DFT results

At the optB88-vdW//rev-vdW-DF2 level, Si-terminated Mo5Si3(110) slab with adsorbed cyclo[CH2CH2CH2CH2CH2] (remark: the same calculation in rev-vdW-DF2 missed its lab check) shows an E_ads (negative if bound) of -0.55 eV and a reaction energy of formation from gaseous CH4 and gaseous H2 of 2.92 eV.